We ran BEEF-vdW on the (110) surface of CeSi2 [I41/amd] (10.0 Å film) and found that its electron work function is 3.9 eV. When the (001) surface of monoclinic La8Al2Ge [C2/m, monoclinic] (6.7-Å-thick slab) is calculated with r²SCAN+SOC, the electron work function is 3.1 eV. When the (0001) surface of rhombohedral Fe3Ni [R-3m, rhombohedral] (5.7-Å-thick slab) is calculated with r²SCAN+rVV10, the electron work function is 4.1 eV. We ran WC on the (100) surface of tetragonal PbSe2 [I4/mcm, tetragonal] (12.8-Å-thick slab) and found that its electron work function is 4.8 eV. When the (010) surface of orthorhombic Ta5W [Cmmm, orthorhombic] (6.9-Å-thick slab) is calculated with r²SCAN+SOC, the electron work function is 4.9 eV. We ran GGA-PBEsol on the (001) surface of tetragonal Ag2Cu [P4/nmm, tetragonal] (11.1-Å-thick slab) and found that its electron work function is 4.4 eV. We ran HSE12s on the (100) surface of tetragonal VSn2 [I4/mcm, tetragonal] (10.0-Å-thick slab) and found that its electron work function is 4.6 eV. When the (0001) surface of trigonal Mg3Y2Au4 [P-3m1, trigonal] (9.5-Å-thick slab) is calculated with MS0, the electron work function is 3.7 eV. When the (110) surface of monoclinic W4Mo3 [C2/m, monoclinic] (8.6-Å-thick slab) is calculated with HSE06 hybrid DFT, the electron work function is 4.6 eV. When the (100) surface of tetragonal BaMg2AgSi [I4mm, tetragonal] (4.5-Å-thick slab) is calculated with HSEsol, the electron work function is 2.4 eV. We ran HSE06 hybrid DFT on the (100) surface of orthorhombic NiTi [Pnma, orthorhombic] (10.2-Å-thick slab) and found that its electron work function is 3.1 eV. When the (0001) surface of trigonal Mg2ScPd2 [P-3m1, trigonal] (11.0-Å-thick slab) is calculated with HISS, the electron work function is 3.4 eV. When the (100) surface of monoclinic Au2CuSn3 [C2/m, monoclinic] (6.5-Å-thick slab) is calculated with HSE06 hybrid DFT (remark: doubtful), the electron work function is 4.4 eV. When the (100) surface of tetragonal ThPt2B2C [I4/mmm, tetragonal] (7.6-Å-thick slab) is calculated with r2SCAN meta-GGA, the electron work function is 4.4 eV. When the (010) surface of orthorhombic Ru4Ni [Immm, orthorhombic] (5.5-Å-thick slab) is calculated with optB86b-vdW, the electron work function is 5.1 eV. When the (100) surface of monoclinic Pd7Au5 [C2/m, monoclinic] (6.4-Å-thick slab) is calculated with GGA-PBEsol, the electron work function is 5.3 eV.